DFT results

zinc-blende indium phosphide (F-43m, No. 216), phosphorus-phosphorus pair (P_In–P_In), charge -1, spin 1/2, about C1 symmetry, nucleus: In with 4 P at 2.55 to 2.57 Å, 3.74 Å from the atom with the most spin by PBEsol on HSE06 geometries (remark: this charge is never the stable one; the isotropic part lacks core polarization) → ¹¹⁵In isotropic hyperfine constant 260 MHz, axial hyperfine parameter b for indium-115 (with A∥ = a + 2b) 5.82 MHz
bixbyite indium oxide, aluminum-molybdenum pair (Al_In–Mo_In), charge +2, spin 1/2, on the In site with 6 O at a mean 2.18 Å and the In site with 6 O at a mean 2.19 Å, about C1 symmetry, nucleus: In with 6 O at 2.12 to 2.38 Å, 3.35 Å from the atom with the most spin by DFT-HSE06 (remark: rough, as it's sensitive to the k-mesh; the isotropic part lacks core polarization) → ¹¹⁵In isotropic hyperfine constant 36.3 MHz, axial hyperfine parameter b for indium-115 (with A∥ = a + 2b) 0.51 MHz